Calculated properties

When one triplet O2 molecule in amorphous Y2O3 network (most stable site in a single supercell, center 2.05 Å from the nearest unperturbed host atom, shortest guest–host distance d(O–O) = 2.58 Å) is calculated with PBE0-D3(BJ) on r2SCAN+rVV10 geometries (remark: not checked against measurements; a learned potential made the glass; bonds of the glass change; the search can miss sites where the gas takes an electron or reacts; the gas is partly an ion, which semilocal DFT favours), the energy of solution from the gas phase (negative if energetically favourable) is 0.53 eV. We ran r2SCAN+rVV10 on rev-vdW-DF2 geometries on an ordered monolayer of the alkyne C6H10 (R-C≡CH → RCC* + ½ H2, R = butyl) on Pt(111) (clean surface) (3.75 molecules/nm², 1 per cell) (remark: this kind of calculation missed its lab check; such changes were mostly too negative) and found that its work function difference (coated minus uncoated) is -2.36 eV.